Compound & Symmetry & Functional & Calculated band gap [eV] & expt. \\
\hline
cubic K2Be2O3 & I213 & HSE06 hybrid DFT & 4.32 & - \\
orthorhombic TlPbAcCl6 & Imm2 & HSE06 hybrid DFT & 4.45 & - \\
trigonal Cs2SnF6 (cesium hexafluorostannate(IV)) & P-3m1 & HSE06 hybrid DFT & 8.00 & - \\
rhombohedral PtSe2 (platinum(IV) selenide) & R-3m & r2SCAN+D4 & 0.88 & PtSe2 (1T, P-3m1): band gap 0.62 eV (film, bilayer, scanning tunneling spectroscopy) \\
CsCl-type CaTl & - & r2SCAN+rVV10 & 0.00 & - \\
HgPtSeS & P21 & HSE06 with spin-orbit coupling & 1.71 & - \\
rhombohedral KAgBr2 & R-3m & r2SCAN meta-GGA & 2.78 & - \\
monoclinic CdSbS2Br & C2/m & HSE06 hybrid DFT & 2.32 & - \\